Simulation summary

Calculations on Au adatom on free-standing 1H-MoS<sub>2</sub> monolayer with a θ = 21.8° 5-7 tilt GB featuring Mo-Mo bonds (where it lands) with r²SCAN+rVV10 yield a shortest Au-S distance of 2.63 angstrom.